Computed values

| formula | space group | functional | result |
|---|---|---|---|
| Hf3TaC4 (hafnium tantalum carbide) | P4/mmm | DFT-r2SCAN | density 13.12 g/cm³; energy above competing phases 18 meV/atom; cohesive energy 8.22 eV/atom; states at Fermi level 0.18 per eV per atom |
| VMnGa5 | Cmmm | DFT-r2SCAN | density 7.19 g/cm³; energy above competing phases 27 meV/atom; cohesive energy 3.37 eV/atom; states at Fermi level 0.25 per eV per atom |
| LiFeTiO4 (lithium iron titanium oxide) | Imma | r2SCAN+U | density 3.91 g/cm³; energy above competing phases 39 meV/atom |
| CrSn(PO4)2 | P21/m | r2SCAN+U | density 4.04 g/cm³; energy above competing phases 95 meV/atom |